DFT results

r²SCAN+U gives Co2O6OsSr (No. 163) a mass density of 6.01 g/cc, a decomposition energy (negative if stable) of 80 meV per atom and an electronic density of states at the Fermi level N(EF) of 0.29 per eV per atom.
DFT-PBE gives Ir2V (No. 71) a G of 149.2 GPa and an E-modulus of 384 GPa.
r²SCAN+rVV10 predicts that Tl2CaO4 (Fd-3m) has a bulk modulus of 119 GPa.
hybrid DFT (HSE06) predicts that S4Se2TiZr2 (No. 164) has a calculated minimum direct band gap of 0.79 eV.